At the G0W0 from r2SCAN, before the exciton level, KAsO3 (Pbcn) shows a calculated band gap by G0W0, before the exciton of 6.82 eV.
According to G0W0 from r2SCAN, before the exciton, Ba2O8Si2Ti (#100) has a calculated band gap by G0W0, before the exciton of 7.06 eV.
According to G0W0 from r2SCAN, before the exciton, magnesium hexafluorosilicate (#149) has a calculated band gap by G0W0, before the exciton of 13.58 eV.
According to G0W0 from r2SCAN, before the exciton, BrCs2H (#51) has a calculated band gap by G0W0, before the exciton of 5.52 eV.
At the G0W0 from r2SCAN, before the exciton level, AlCdCl4 (#147) shows a calculated band gap by G0W0, before the exciton of 5.08 eV.
At the G0W0 from r2SCAN, before the exciton level, H4Na2Pt (#139) shows a calculated band gap by G0W0, before the exciton of 4.45 eV.
At the G0W0 from r2SCAN, before the exciton level, F5H4K (#89) shows a calculated band gap by G0W0, before the exciton of 13.19 eV.
At the G0W0 from r2SCAN, before the exciton level, Li4O6TiZr (#5) shows a calculated band gap by G0W0, before the exciton of 5.76 eV.
At the G0W0 from r2SCAN, before the exciton level, Br4Cl2Mg3 (#12) shows a calculated band gap by G0W0, before the exciton of 7.53 eV.
According to G0W0 from r2SCAN, before the exciton, InLiSe4Zn2 (#31) has a calculated band gap by G0W0, before the exciton of 2.87 eV.
According to G0W0 from r2SCAN, before the exciton, γ-sodium aluminate has a calculated band gap by G0W0, before the exciton of 7.17 eV.
According to G0W0 from r2SCAN, before the exciton, B3Ga2O20P5 (#5) has a calculated band gap by G0W0, before the exciton of 9.48 eV.
At the G0W0 from r2SCAN, before the exciton level, cubic perovskite F3LiSr shows a calculated band gap by G0W0, before the exciton of 12.03 eV.
At the G0W0 from r2SCAN, before the exciton level, Cl6InTa (#15) shows a calculated band gap by G0W0, before the exciton of 4.04 eV.
At the G0W0 from r2SCAN, before the exciton level, potassium cadmium trichloride (#62) shows a calculated band gap by G0W0, before the exciton of 6.25 eV.
According to G0W0 from r2SCAN, before the exciton, lead carbonate (#198) has a calculated band gap by G0W0, before the exciton of 6.71 eV.